First-principles data

Compound; Symmetry; System; Method; Remark; Result
amorphous Ga-Zn oxide (Ga:Zn = 1:5); -; "O atom (bonded to 1 Ga and 3 Zn; 3.22 Å from the defect) at interstitial H (charge -1; as a hydroxyl; nearest metals Zn at 2.3 Å, Zn at 2.5 Å, Zn at 2.8 Å, Zn at 3.0 Å and Zn at 3.4 Å)"; LAK on r²SCAN geometries; "such values missed their lab check; a learned potential made the glass; metals trap two of the electrons, and in HSE06 such forms are almost never as stable as charge +1; includes a lasting rearrangement of the glass"; quadrupole coupling C_Q of ¹⁷O 1.19 MHz
Ga3AlP4; P-43m; interstitial W, an ordered alloy; r²SCAN with HSE06 band edges; "a lower state may be missing; spin-orbit coupling matters here, and is left out; less sure for a partly filled d or f shell; a charge may not be stable; an unsure finite-size correction"; "transition level above valence band (+3/+2) 0.04 eV; transition level below conduction band (+3/+2) 2.25 eV"
H/Si(110) (1 ML, on-top sites); -; ordered monolayer of the alkyne C14H26 (Si-H* + R-C≡CH → Si-CH=CHR*, R = dodecyl), 4.79 molecules per nm², 2 per cell; rev-vdW-DF2; not checked against measurements; "reaction energy per molecule (from the uncoated surface and the gas, negative if favourable) -2.92 eV; reaction energy per area (from the uncoated surface and the gas, negative if favourable) -14.0 eV/nm²"
the reaction AlH2(Me-amd)* → AlH2* + Me-amd* on Al/Ru-terminated RuAl(110); -; Me-amd: N,N'-dimethylacetamidinate; rev-vdW-DF2; "this method missed its lab check; only an estimate, as no saddle converged; further bonds break past the saddle"; "activation barrier from the adsorbed reactant 1.58 eV; energy of the transition state relative to the gas-phase reactant -2.36 eV"
cleavage of the Al–N bond by aqueous OH⁻ in the AlCl2(H2O)-NHAl(OH)2(H2O) cluster model of AlN; -; 3 further explicit waters, etchant at 1 mol/L, hydrolysis; ωB97M-V/SMD//B3LYP-D4; "this method missed its lab check; the metal has fewer neighbors than in many solids, so may react far more easily than its film; the metal may hold too few waters; ωB97M-V's barriers on metals are below measured ones; forms with a further bridge, which can be much lower, were left out"; "gas-phase electronic part of the Gibbs energy barrier at 25 °C 25.2 kJ/mol; continuum solvation part of the Gibbs energy barrier at 25 °C 31.2 kJ/mol; zero-point part of the Gibbs energy barrier at 25 °C -14.4 kJ/mol; thermal enthalpy part of the Gibbs energy barrier at 25 °C 2.1 kJ/mol; entropic (-TΔS) part of the Gibbs energy barrier at 25 °C -5.3 kJ/mol"
cleavage of the Ge–Si bond by aqueous OH⁻ in the GeH2(SiH3)-SiH3 cluster model of SiGe; -; 6 further explicit waters, etchant at 1 mol/L, direct path with no adduct; LC-ωPBE-D3(BJ)/SMD//B3LYP-D4; this method missed its lab check; "Gibbs energy of the reactant complex relative to the separated reactants (25 °C) 31.6 kJ/mol; Gibbs energy of the intermediate relative to the separated reactants (with the bond broken and a new group on the center, 25 °C) 120.4 kJ/mol; Gibbs energy of the second transition state relative to the separated reactants (H transfer, 25 °C) 130.5 kJ/mol; Gibbs energy of the product complex relative to the separated reactants (25 °C) 25.4 kJ/mol"
H-terminated 3C-SiC(001)-(2×1); -; reaction NH2(g) + H* → NH3(g) (abstraction by a radical) at a surface Si atom, 1.52 nm² cell; transition-state theory on rev-vdW-DF2//r²SCAN+rVV10; "r2SCAN+rVV10 missed its lab check on barriers; a higher saddle may lie on the way"; "log10 of the rate of crossing the barrier in s⁻¹ (from the gas at 1 Torr, per free site, 1100 °C) 4.7; log10 of the rate of crossing the barrier in s⁻¹ (from the gas at 1 Torr, per free site, 1350 °C) 4.7; log10 of the rate of crossing the barrier in s⁻¹ (from the gas at 1 Torr, per free site, 1600 °C) 4.8"
reaction Mo(CH2CHCH2)Cp(CO)2* → Mo(CH2CHCH2)Cp(CO)* + CO* on Mo(321); -; -; RPBE//rev-vdW-DF2; an adsorbate's ring lies on the surface, and has nearly left its metal; activation barrier from the adsorbed reactant 0.37 eV
Re_n cluster (n = 3) on a clean wurtzite ZnO(10-10) slab; -; lowest flat-lying form; r²SCAN+rVV10; the flat form may be barely stable, or a saddle; "shortest Re-Re distance within the cluster 2.20 Å; shortest distance to a surface O atom 1.98 Å; net Bader charge on the cluster 0.61 e; net Hirshfeld spin moment on the cluster 3.0 μB; adhesion energy against the free cluster frozen in this shape (positive if bound) 6.16 eV"
unmodified platinum (111); -; ordered monolayer of the phosphonic acid C18H39O3P (R-PO(OH)2 → RPO3H* + ½ H2, R = octadecyl), 4.28 molecules per nm², 2 per cell; optB88-vdW on rev-vdW-DF2 geometries; "this kind of calculation missed its lab check; such changes were mostly too negative; noisy by about 0.05 eV"; change in work function on coating -1.84 eV
V2AlC; P6_3/mmc; vacancy-mediated migration of Cd, on Al's site, paired with a vacancy of Al; DFT-r2SCAN; -; "magnetic moment of Cd (in the lowest state) 0 μB; relaxation volume (in the lowest state) 4.5 Å³; shortest Cd-V distance (in the lowest state) 2.73 Å; shortest Cd-Al distance (in the lowest state) 2.82 Å"
V_Ga close to the coherent Al0.25Ga0.75N/GaN(0001) heterointerface, Al0.25Ga0.75N strained to GaN; -; 1.6 Å into the GaN from interface 2, the N face, (000-1), of GaN against Al0.25Ga0.75N, at a site bonded to 4 N, Fermi level at the VBM of GaN, against α-Ga; DFT-HSE06; "one site in one model; a hybrid's energy for a metal is a doubtful reference; not checked against measurements"; "formation energy (charge 0) 7.89 eV; formation energy (charge -1) 9.22 eV; formation energy (charge -2) 11.03 eV; formation energy (charge -3) 13.26 eV"